First-principles data

Calculations on CO₂Zr₆ [P3̄1m] with PBEsol (remark: without LO-TO splitting) yield a highest-frequency Γ mode without LO–TO splitting of 552 cm⁻¹.